Computed values

crystal, symmetry, system, theory, density [g/cm³], mean distance to the nearest neighbour [Å], shortest distance from Li to its first shell of neighbours [Å], longest distance from Li to its first shell of neighbours [Å], strain normal to the (001) plane [%], experiment
lithium metal (Li), Im3̄m, ε_biax = -4.5% in the (001) plane, DFT-PBEsol, 0.565, 2.995, 2.995, 2.995, 10.37, "unstrained Li (bc cubic, Im-3m): density 0.534 g/cm³ (293 K)"